{"formula": "triclinic C10H14O5", "sg": "P-1", "xc": "r²SCAN+rVV10", "number of electrons in occupied 2p states per C atom": 2.7, "band center ε_2p − E_VBM of occupied C states [eV]": -5.02, "number of electrons in occupied 1s states per H atom": 0.6, "band center ε_1s − E_VBM of occupied H states [eV]": -5.01, "number of electrons in occupied 2p states per O atom": 4.6, "band center ε_2p − E_VBM of occupied O states [eV]": -3.78}